formula	space group	system	method	remark	result
Ta<sub>2</sub>AsP	Imm2	-	RPBE	-	density of states N(E) averaged over approximately E<sub>F</sub> ± 0.2 eV 0.132 states/eV per atom
PdTiCu<sub>2</sub>	P4/mmm	-	DFT-PBE	-	density of states N(E) averaged over approximately E<sub>F</sub> ± 0.2 eV 1.353 states/eV per atom; average band velocity magnitude at E<sub>F</sub> 1.946 10⁵ m/s; spin polarization P close to the Fermi level 32.70 %; maximum atom-resolved spin moment 0.792 μB
PtRu<sub>9</sub>	P-6m2	external pressure of 4.5 GPa	SCAN	-	density of states N(E) averaged over approximately E<sub>F</sub> ± 0.2 eV 0.799 states/eV per atom
cubic Sn<sub>3</sub>Y	-	-	optB88-vdW	doubtful	density of states N(E) averaged over approximately E<sub>F</sub> ± 0.2 eV 0.523 states/eV per atom
Hg2SeTe	C2/m	-	DFT (LDA)	-	density of states N(E) averaged over approximately E<sub>F</sub> ± 0.2 eV 0.456 states/eV per atom
Hg<sub>4</sub>SrS<sub>5</sub>	R-3m	-	DFT-PBEsol	-	density of states N(E) averaged over approximately E<sub>F</sub> ± 0.2 eV 0.308 states/eV per atom
NiPtGe<sub>2</sub>	Pmc2<sub>1</sub>	(001) biaxial strain, ε = +2.4%	DFT-PBE	-	density of states N(E) averaged over approximately E<sub>F</sub> ± 0.2 eV 0.361 states/eV per atom; total energy per atom referenced to zero strain 8.527 meV atom⁻¹; half-trace of the in-plane stress tensor (compression negative) 3.739 GPa
Pt<sub>3</sub>IrSi<sub>4</sub>	Pm	-	DFT-PBEsol	-	density of states N(E) averaged over approximately E<sub>F</sub> ± 0.2 eV 0.226 states/eV per atom